Computed values

PET-MAD-S 1.6 (machine-learned potential) run on LiCu4PAs2 [P4/mmm] finished: elastic stiffness constant C11 = 56.61 GPa, elastic stiffness constant C12 = 40.22 GPa, elastic stiffness constant C13 = 50.64 GPa, elastic stiffness constant C33 = 124.1 GPa, elastic stiffness constant C44 = -11.60 GPa
PBEsol run on Ga2Al4NAs5 [P3m1] (remark: doubtful: the cell is unstable against strain in DFT) finished: elastic stiffness constant C11 = 23.93 GPa, elastic stiffness constant C12 = 159.1 GPa, elastic stiffness constant C13 = 42.73 GPa, elastic stiffness constant C33 = 166.0 GPa, elastic stiffness constant C44 = 32.21 GPa
PET-OMAD-S (machine-learned potential) run on Li2BaI4 [P-42m] finished: elastic stiffness constant C11 = 13.58 GPa, elastic stiffness constant C12 = 6.95 GPa, elastic stiffness constant C13 = 9.84 GPa, elastic stiffness constant C33 = 26.55 GPa, elastic stiffness constant C44 = -2.05 GPa
PET-MAD-S 1.6+D3(BJ) (machine-learned potential) run on PbZnGeSe4 [I-4] finished: elastic stiffness constant C11 = 46.08 GPa, elastic stiffness constant C12 = 42.24 GPa, elastic stiffness constant C13 = 20.98 GPa, elastic stiffness constant C33 = 37.62 GPa, elastic stiffness constant C44 = -27.28 GPa